First-principles data

When Cs2SrF4 (I4/mmm, no. 139) is calculated with r2SCAN+rVV10, the energy of formation is -3.48 eV per atom. We ran r2SCAN meta-GGA on Co2NiSi (I-4m2, no. 119) and found that its energy of formation is -0.24 eV per atom. When BaThZr5Pb (Cmcm, no. 63) is calculated with DFT (PBEsol), the energy of formation is -0.09 eV per atom. We ran r2SCAN meta-GGA on Y2ZrN3 (P-3m1) and found that its energy of formation is -1.97 eV per atom.